La2CaBa3Te6 (space group No. 12) | r2SCAN+rVV10 | ρλ along the worst axis 35.2 ×10⁻¹⁶ Ω m²
AgMg2Ba (space group No. 63) | r2SCAN | ρλ along the worst axis 41.3 ×10⁻¹⁶ Ω m²
ZnCu2Sc6 (space group No. 71) | r2SCAN | ρλ along the worst axis 46.4 ×10⁻¹⁶ Ω m²
BaPdAuGaSn (space group P4/nmm) | r2SCAN | ρλ along the worst axis 60.5 ×10⁻¹⁶ Ω m²
Sc5Si3 (space group No. 193) | r2SCAN | ρλ along the worst axis 35.0 ×10⁻¹⁶ Ω m²
Sn3AlBa (space group No. 63) | r2SCAN | ρλ along the worst axis 135 ×10⁻¹⁶ Ω m²
La3NiPt2Zn3 (space group P-62m) | r2SCAN | ρλ along the worst axis 21.4 ×10⁻¹⁶ Ω m²
HfTa2Ru3 (space group Cmmm) | r2SCAN | ρλ along the worst axis 13.4 ×10⁻¹⁶ Ω m² | spin polarization of the current 16 %